DFT results

Pt2Ni3Si4 in P3m1 by PET-OMat-S (machine-learned potential) (remark: without LO-TO splitting) => highest zone-center phonon 400 cm-1